Calculated properties

| Compound | Symmetry | System | Theory | Remark | Result |
|---|---|---|---|---|---|
| diamond cubic Si | Fd-3m | Bi_{Si}–Si_{i} complex, net spin moment: 1 μB for charge 0, 0 μB for charge -1 | HISS | it has rearranged away from the named sites; such values missed their lab check | Franck–Condon energy E_FC in final charge state 0, from the ground-state geometry of initial charge state -1 0.04 eV; Huang–Rhys factor for lattice relaxation after the charge-state change -1 → 0, evaluated in charge state 0 1.9; ħΩ (charge 0, 0/-1 configuration coordinate) 20 meV; Franck–Condon energy E_FC in final charge state -1, from the ground-state geometry of initial charge state 0 0.04 eV; Huang–Rhys factor for lattice relaxation after the charge-state change 0 → -1, evaluated in charge state -1 1.9; ħΩ (charge -1, 0/-1 configuration coordinate) 20 meV |
| HfZrO4 | Pc | Sc_{Hf}–H_{i} complex, net spin moment: 1 μB for charge -1, 0 μB for charge -2 | HISS | one charge is never the lowest (negative U); such values missed their lab check | Franck–Condon energy E_FC in final charge state -1, from the ground-state geometry of initial charge state -2 2.44 eV |
| 4H-SiC | - | F_{C}–F_{i} complex, C_k site, net magnetic moment 0 μB when the charge is +2 and 1 μB when it is +1 | DD-r2SCAN | such values missed their lab check | Franck–Condon energy E_FC in final charge state +2, from the ground-state geometry of initial charge state +1 0.18 eV; Huang–Rhys factor for lattice relaxation after the charge-state change +1 → +2, evaluated in charge state +2 2.4; ħΩ (charge +2, +2/+1 configuration coordinate) 53 meV; Franck–Condon energy E_FC in final charge state +1, from the ground-state geometry of initial charge state +2 0.17 eV; Huang–Rhys factor for lattice relaxation after the charge-state change +2 → +1, evaluated in charge state +1 2.3; ħΩ (charge +1, +2/+1 configuration coordinate) 50 meV |
| monoclinic HfO2 | - | N_{O}–Ta_{Hf} complex, O sublattice position coordinated by 4 Hf atoms, mean separation 2.20 Å, total spin magnetization 1 μB (charge state +1), 0 μB (charge state 0), metastable state of the +1 defect | DFT-r2SCAN | one charge is never the lowest (negative U); from an extrapolated curve; such values missed their lab check | Franck–Condon energy E_FC in final charge state +1, from the ground-state geometry of initial charge state 0 0.96 eV; Huang–Rhys factor for lattice relaxation after the charge-state change 0 → +1, evaluated in charge state +1 30 |
| wurtzite AlN | P63mc | Si_{Al}–V_{N} complex, net magnetization 1 μB (q = -1), 0 μB (q = -2), metastable geometry for q = -2 | DFT-HSE06 | one charge is never the lowest (negative U); such values missed their lab check | Franck–Condon energy E_FC in final charge state -1, from the ground-state geometry of initial charge state -2 0.73 eV; Huang–Rhys factor for lattice relaxation after the charge-state change -2 → -1, evaluated in charge state -1 12; ħΩ (charge -1, -1/-2 configuration coordinate) 53 meV; Franck–Condon energy E_FC in final charge state -2, from the ground-state geometry of initial charge state -1 0.69 eV; Huang–Rhys factor for lattice relaxation after the charge-state change -1 → -2, evaluated in charge state -2 11; ħΩ (charge -2, -1/-2 configuration coordinate) 53 meV |
| alpha-GaN | - | S_{N}–V_{N} complex, net spin moment: 0 μB for charge +2, 1 μB for charge +1 | HISS | the pair isn't bound at some charges; such values missed their lab check | Franck–Condon energy E_FC in final charge state +2, from the ground-state geometry of initial charge state +1 0.85 eV; Huang–Rhys factor for lattice relaxation after the charge-state change +1 → +2, evaluated in charge state +2 32; ħΩ (charge +2, +2/+1 configuration coordinate) 24 meV; Franck–Condon energy E_FC in final charge state +1, from the ground-state geometry of initial charge state +2 0.81 eV; Huang–Rhys factor for lattice relaxation after the charge-state change +2 → +1, evaluated in charge state +1 29; ħΩ (charge +1, +2/+1 configuration coordinate) 24 meV |
| rutile SnO2 | P42/mnm | Ag_{Sn}, net spin moment: 1 μB for charge 0, 2 μB for charge -1 | DFT-r2SCAN | such values missed their lab check | Franck–Condon energy E_FC in final charge state 0, from the ground-state geometry of initial charge state -1 0.66 eV; Huang–Rhys factor for lattice relaxation after the charge-state change -1 → 0, evaluated in charge state 0 12; ħΩ (charge 0, 0/-1 configuration coordinate) 43 meV; Franck–Condon energy E_FC in final charge state -1, from the ground-state geometry of initial charge state 0 0.77 eV; Huang–Rhys factor for lattice relaxation after the charge-state change 0 → -1, evaluated in charge state -1 14; ħΩ (charge -1, 0/-1 configuration coordinate) 45 meV |
| theta-Al2O3 | C2/m | Si on Al's site, on the Al site with 4 O neighbours at a mean 1.77 Å, net spin 0 μB at charge +1 and 1 μB at charge 0 | HISS | one charge is never the lowest (negative U); from an extrapolated curve; such values missed their lab check | Franck–Condon energy E_FC in final charge state 0, from the ground-state geometry of initial charge state +1 2.71 eV; Huang–Rhys factor for lattice relaxation after the charge-state change +1 → 0, evaluated in charge state 0 39 |
| cubic Y2O3 | Ia-3 | Mn on Y's site, on the Y site with 6 O neighbours at a mean 2.28 Å, net spin 4 μB at charge +2 and 3 μB at charge +1 | DD-r2SCAN | the same atoms are lower as another defect; from an extrapolated curve; such values missed their lab check | Franck–Condon energy E_FC in final charge state +2, from the ground-state geometry of initial charge state +1 1.22 eV; Huang–Rhys factor for lattice relaxation after the charge-state change +1 → +2, evaluated in charge state +2 33 |
| monoclinic ZrO2 | - | Sc_{Zr}, net magnetization 2 μB (q = +1), 1 μB (q = 0), metastable geometry for q = 0 | HISS | the same atoms are lower as another defect; from an extrapolated curve; such values missed their lab check | Franck–Condon energy E_FC in final charge state +1, from the ground-state geometry of initial charge state 0 1.39 eV; Huang–Rhys factor for lattice relaxation after the charge-state change 0 → +1, evaluated in charge state +1 35 |